Simulation summary

At the PET-OMAD-S (machine-learned potential) level, Lu3Ru2Al (P4/mmm) shows an arithmetic mean of the Voigt and Reuss shear moduli of 52.02 GPa, a modulus of elasticity (Hill average) of 133.4 GPa, an elastic constant C11 of 187.2 GPa, an elastic constant C12 of 65.97 GPa, an elastic constant C13 of 72.16 GPa and an elastic constant C33 of 133.2 GPa. At the r²SCAN level, LaY2O4 (Cmcm) ((001) biaxial strain, ε = +1.5%) shows an E_strain of 5.593 meV/atom and a mean biaxial stress (tension positive) of 4.012 GPa.